Computed values

Q: What does ωB97X-D3(BJ) give for the transition state of the gas-phase reaction HfCpCl3 + Si(OH)2(OSiH3)2 → Hf(OSi(OH)(OSiH3)2)CpCl2 + HCl (singlet path; second reactant: a molecular model of a geminal silanol; surface modeled: silica)?
A: The breaking hafnium–chlorine bond distance is 2.83 Å, the Mayer bond order of the breaking Hf–Cl bond is 0.43, the breaking hydrogen–oxygen bond distance is 1.46 Å, the Mayer bond order of the breaking H–O bond is 0.16, the Hf···O separation in the nascent bond is 2.04 Å and the Mayer bond order of the developing hafnium–oxygen bond is 0.73.

Q: What does ωB97X-D3(BJ) give for gaseous HfCl2(OMe)⁻ (singlet, anion of: dichloro(methoxo)hafnium)?
A: The r(Hf-Cl) (center to ligand) is 2.407 Å, the Hf–O interatomic distance is 1.918 Å, the Cl–Hf–Cl interatomic angle is 128 degrees, the smallest chlorine–hafnium–oxygen angle is 116 degrees and the largest angle subtended at Hf by Cl and O is 117 degrees.

Q: What does ωB97X-D3(BJ) give for the transition state of the gas-phase reaction HfCpCl3 + Si(OSiH3)3 → HfCpCl2 + SiCl(OSiH3)3 (doublet path; second reactant: a molecular model of an E′ centre, which is a threefold Si with an unpaired electron; surface modeled: silica)?
A: The breaking hafnium–chlorine bond distance is 2.60 Å, the Mayer bond order of the breaking Hf–Cl bond is 0.45, the Si···Cl separation in the nascent bond is 2.17 Å and the Mayer bond order of the developing silicon–chlorine bond is 0.83.

Task: estimate the ωB97X-D3(BJ) result for gaseous HfCl(OH)3 (name: chlorotrihydroxohafnium).
Answer: Hf–Cl interatomic distance 2.376 Å, r(Hf-O) (center to ligand) 1.919 Å, Cl-Hf-O bond angle 109 degrees and O–Hf–O interatomic angle 110 degrees